Calculated properties

When Ba3Si2As4 in C2/c is calculated with HISS+SOC, the computed energy gap is 1.53 eV.

When the ordered FrBr₀.₈I₀.₂(100) surface in Immm (7.9 Å thin film) is calculated with HSE, the computed energy gap is 4.06 eV.

We ran rev-vdW-DF2 on PdF₅ in C2/c and found that its computed energy gap is 0.00 eV.

When the Pd₂AsSe(001) surface in P2₁/c (14.2 Å thin film) is calculated with TM, the computed energy gap is 0.00 eV.

When the Y₃CuAl₅(101̄0) surface in P6̄2m (12.0 Å thin film) is calculated with HSE, the computed energy gap is 0.00 eV.

When B₄P₃As in I4̄2m is calculated with GLLB-SC, the computed energy gap is 1.76 eV.

We ran HSE on MgAg2SnTeSe3 in Cm and found that its computed energy gap is 0.91 eV.

We ran HISS on the FrAgF₅(100) surface in C2/m (4.4 Å thin film) and found that its computed energy gap is 0.00 eV.